Compound, System, Functional, Remark, Transition-state energy relative to the gas-phase reactant [eV], "Coverage-induced shift of the transition-state energy from its clean-surface value, both relative to the gas phase [eV]"
the reaction MoOF4* → MoOF3* + F* on Mo(110) precovered with 10.7 F per nm², 1.12 nm² cell, rev-vdW-DF2, "this method missed its lab check on clean surfaces' barriers; the layer has a lower arrangement that the search missed; the layer rearranges into a higher form than its reference, and a lower one may exist", -2.21, 1.23